Simulation summary

[r2SCAN+D4] Ti2V [P-3m1]: compression modulus = 112 GPa
[r2SCAN+U] Co5AsO8 [C2/m]: compression modulus = 173 GPa